Simulation summary

orthorhombic Fe5Hg (space group Cmmm, No. 65) by HSE06 => magnetic moment 2.46 μB/atom
rhombohedral NbW2Mo3Co7 (space group R3m, No. 160), biaxial ε∥ = -3.6%, (0001) plane by mBEEF => magnetic moment 0.76 μB/atom